Simulation summary

With r²SCAN+rVV10, we obtain for KAs4O6At (P6/mmm) an electron effective mass of 0.47 m_e.

With r²SCAN+rVV10, we obtain for ordered NaGa0.5Al0.5Se2 (I-4) an electron effective mass of 0.26 m_e.

Calculations on RaErAgTe3 (Cmcm) with r²SCAN+rVV10 yield an electron effective mass of 0.51 m_e.

Calculations on CuMn2(AsO4)2 (P-1) with r²SCAN+U yield an electron effective mass of 5.80 m_e.

Calculations on C7H5CuN3O2 (Pnma) with r²SCAN+rVV10 yield an electron effective mass of 11.00 m_e.

Calculations on half-Heusler NbCoGe with r2SCAN yield an electron effective mass of 1.20 m_e.

Calculations on Li3Cr2NpS6 (C2/m) with r2SCAN yield an electron effective mass of 2.00 m_e.

Calculations on LiGa(SeO4)2 (C2/m) with r2SCAN yield an electron effective mass of 0.54 m_e.

With r2SCAN, we obtain for Ra2PtPuO6 (Fm-3m) an electron effective mass of 14.00 m_e.

Calculations on Ca2Ta2O7 (Cmc2_1) with r2SCAN yield an electron effective mass of 0.81 m_e.

Calculations on ordered BiSbTe1.5Se1.5 (R3m) with r²SCAN+rVV10 yield an electron effective mass of 0.23 m_e.

With r2SCAN, we obtain for BaAl2Ge2O8 (P2_1/c) an electron effective mass of 0.46 m_e.